crystal & space group & method & average Bader charge of Ta [e] & average Bader charge of C [e] & average Bader charge of As [e] \\
\hline
Ta2CAs & P63/mmc & r2SCAN & 1.61 & -2.01 & -1.21 \\